First-principles data

- α-alumina (R$\bar{3}$c), substitutional Se impurity at the O site (Se$_\text{O}$), net spin 1 μB at charge +1 and 0 μB at charge 0: HISS + one-dimensional multiphonon theory with HSE06 coupling (remark: one charge is never the lowest (negative U); depends on where the coupling is taken; such values missed their lab check badly, and real capture can be far faster) direct multiphonon capture cross-section at 300 K (hole capture at charge 0) 9.1e-20 cm²
- Si(100)(2×1) with two Cl atoms per dimer (one on each Si), etch step (*Ge)(*Si)(*SiCl)SiCl + HCl(g) → (*Si)(*SiCl)SiCl2 + *GeH (HCl breaking the Si-Ge back bond; Ge in place of one of the site's Si neighbours), 1.18 nm² cell: r2SCAN+rVV10 zero-point correction to the activation barrier (from the adsorbed state) -0.05 eV, zero-point correction to the transition-state energy (relative to the separated reactants) -0.03 eV, zero-point correction to the adsorption energy before reaction 0.02 eV, zero-point correction to the reaction energy (from the separated reactants to the product) 0.05 eV
- Si0.5Ge0.5(100)-(2×1), with one H on each dimer atom, etch step (*Ge)2SiF2 + HF(g) + H2O(g) → (*Ge)SiF3 + *GeH + H2O(g) (HF breaking the Si-Ge back bond, with H2O as the proton's relay; once the site has reacted with 1 HF), at a site where one Si atom starts bonded to F at 1.60, F at 1.60, Ge at 2.37, Ge at 2.37 Å, 1.22 nm² cell: ωB97M-V//r2SCAN+rVV10 with a CCSD(T) cluster correction (remark: r2SCAN+rVV10 missed its lab check on barriers; a higher saddle may lie on the way; one random arrangement of the alloy; the saddle covers only a later part of the step; the saddle covers only part of the step) reverse barrier (from the adsorbed products) 1.82 eV
- bare Au(111), ordered monolayer of the alkyne C20H38 (R-C≡CH → RCC* + ½ H2, R = octadecyl), 3.92 molecules per nm², 2 per cell: rev-vdW-DF2 (remark: this kind of calculation missed its lab check; without the herringbone reconstruction) monolayer thickness (from the uncoated surface's top atom to the molecules', not counting H) 17.4 Å
- reaction 1/3 [CuCl]3(g) + 1/3 NH3(g) → Cu(s) + 1/6 N2(g) + HCl(g): r2SCAN+rVV10//rev-vdW-DF2 (remark: this method missed its lab check, putting depositions too far uphill) electronic reaction energy -0.01 eV, reaction free energy with each gas at 1 bar (200 °C) -0.35 eV, reaction free energy with each gas at 1 bar (300 °C) -0.41 eV, reaction free energy with each gas at 1 bar (400 °C) -0.46 eV
- HF$_2$⁻-induced rupture of the Si–H bond of Si(OH)F$_2$-H in aqueous media, 3 further explicit waters, etchant at 1 mol/L, associative path: DLPNO-CCSD(T)/CBS//B3LYP-D4 plus ωB97M-V/SMD solvation (remark: this method missed its lab check; the change with temperature is unreliable) log10 of the Eyring rate per bond in s⁻¹ (80 °C, 1 mol/L of etchant) 3.6
- a-In–Ga–Zn–O with cation ratio In:Ga:Zn = 5:1:3, O atom (bonded to 3 In at 2.11 to 2.14 Å), defect-free, quenched sample 2: DFT-r2SCAN (remark: such values missed their lab check; a learned potential made the glass) quadrupole coupling C_Q of ¹⁷O 4.67 MHz, field-gradient asymmetry η 0.15
- P42/nmc ZrO$_2$ containing 6.25 cation% Al, 6.25 cation% Ga and compensating vacancies on 3.12% of O sites, stress-free, one quasi-random Zr28Al2Ga2O62 cell: DFT-r2SCAN (remark: not checked against measurements; the tetragonal cell is distorted, and is tetragonal only on average) mean optical permittivity 4.84